{"compound": "InAl3GaSb5", "space_group": "Cm", "method": "HSE06 hybrid DFT", "remark": "doubtful: it includes the strain energy of another functional's geometry", "formation energy referenced to the Imm2 phases of InAl₄Sb₅ and InGa₄Sb₅ [meV atom⁻¹]": 1.001}